We ran DD-PBE0 on HSE06 geometries on an oxygen-vacancy complex (O_C–V_C) in cubic diamond (carbon) (net charge +1, electron spin 1/2, roughly Cs local symmetry) (remark: may be spin-contaminated) and found that its total spin-up minus spin-down population of the C atoms is 0.99 electrons and its total spin-up minus spin-down population of the O atoms is 0.01 electrons.
When magnesium on the silicon site neighboring nitrogen on the carbon site (Mg_Si–N_C) in 4H-silicon carbide (4H polytype, charge state +1, S = 1, at the hexagonal C and quasi-cubic Si sites, approximately Cs symmetry) is calculated with HSE06, the total spin-up minus spin-down population of the C atoms is 1.83 electrons, the total spin-up minus spin-down population of the Mg atoms is 0.10 electrons, the total spin-up minus spin-down population of the N atoms is 0.01 electrons and the total spin-up minus spin-down population of the Si atoms is 0.07 electrons.
We ran DD-PBE0 on HSE06 geometries on carbon on the oxygen site neighboring yttrium on the hafnium site (C_O–Y_Hf) in monoclinic hafnium oxide [P2₁/c] (defect charge +2, S = 1/2, O position (3 × Hf, d_avg = 2.08 Å), ~C1 point symmetry) and found that its total spin-up minus spin-down population of the C atoms is 0.54 electrons, its total spin-up minus spin-down population of the Hf atoms is 0.17 electrons, its total spin-up minus spin-down population of the O atoms is 0.29 electrons and its total spin-up minus spin-down population of the Y atoms is 0.00 electrons.
When carbon on the silicon site neighboring hafnium on the silicon site (C_Si–Hf_Si) in α-quartz silica [P3₂21] (q = +1, S = 1/2, approximately C1 symmetry) is calculated with HSE06, the total spin-up minus spin-down population of the C atoms is 0.00 electrons, the total spin-up minus spin-down population of the Hf atoms is 0.00 electrons, the total spin-up minus spin-down population of the O atoms is 1.01 electrons and the total spin-up minus spin-down population of the Si atoms is -0.01 electrons.
We ran r2SCAN on HSE06 geometries on C on Si's site next to Ti on Si's site in β-Si3N4 [P63/m] (charge -1, spin 1/2, about Cs symmetry) and found that its total spin-up minus spin-down population of the C atoms is 0.01 electrons, its total spin-up minus spin-down population of the N atoms is 0.09 electrons, its total spin-up minus spin-down population of the Si atoms is 0.06 electrons and its total spin-up minus spin-down population of the Ti atoms is 0.84 electrons.